r2SCAN and r2SCAN+rVV10 predicts that trigonal GaAlSeS (space group P3m1, trigonal) (remark: signs depend on the cell's orientation) has a 33 component of the linear electro-optic tensor r of -1.57 pm/V, a 22 component of the linear electro-optic tensor r of -1.08 pm/V, a 51 component of the linear electro-optic tensor r of 0.59 pm/V and a 13 component of the linear electro-optic tensor r of 0.45 pm/V. r2SCAN and r2SCAN+rVV10 gives rhombohedral SrLaPSe (space group R3m, rhombohedral) (remark: signs depend on the cell's orientation) a 51 component of the linear electro-optic tensor r of -1.34 pm/V, a 33 component of the linear electro-optic tensor r of -1.33 pm/V, a 13 component of the linear electro-optic tensor r of -1.26 pm/V and a 22 component of the linear electro-optic tensor r of -0.37 pm/V. r2SCAN and r2SCAN+rVV10 predicts that monoclinic HfZrSeS$_{5}$ (space group Pm, monoclinic) (remark: signs depend on the cell's orientation) has a 53 component of the linear electro-optic tensor r of -0.31 pm/V, a 31 component of the linear electro-optic tensor r of -0.30 pm/V, a 42 component of the linear electro-optic tensor r of -0.19 pm/V and a 23 component of the linear electro-optic tensor r of 0.04 pm/V. DFT-r2SCAN gives wurtz-kesterite Li$_{2}$ZnSnS$_{4}$ (remark: signs depend on the cell's orientation) a 51 component of the linear electro-optic tensor r of 0.35 pm/V, a 23 component of the linear electro-optic tensor r of -0.32 pm/V, a 13 component of the linear electro-optic tensor r of 0.21 pm/V and a 33 component of the linear electro-optic tensor r of 0.05 pm/V. DFT-r2SCAN predicts that tetragonal CuInGeS$_{4}$ (space group I$\bar{4}$, tetragonal) (remark: signs depend on the cell's orientation) has a 51 component of the linear electro-optic tensor r of -3.68 pm/V, a 13 component of the linear electro-optic tensor r of -3.46 pm/V, a 41 component of the linear electro-optic tensor r of -3.24 pm/V and a 63 component of the linear electro-optic tensor r of -2.96 pm/V. DFT-r2SCAN gives monoclinic ZrTi$_{2}$O$_{6}$ (space group Cm, monoclinic) (remark: signs depend on the cell's orientation) a 13 component of the linear electro-optic tensor r of 1.76 pm/V, a 51 component of the linear electro-optic tensor r of 1.49 pm/V, a 53 component of the linear electro-optic tensor r of 0.60 pm/V and a 21 component of the linear electro-optic tensor r of 0.20 pm/V. DFT-r2SCAN predicts that TiCoBi (space group F-43m) (remark: signs depend on the cell's orientation) has a 41 component of the linear electro-optic tensor r of -1.05 pm/V. DFT-r2SCAN gives monoclinic LiAlAs$_{2}$O$_{7}$ (space group C2, monoclinic) (remark: signs depend on the cell's orientation) a 52 component of the linear electro-optic tensor r of 0.09 pm/V and a 22 component of the linear electro-optic tensor r of -0.04 pm/V.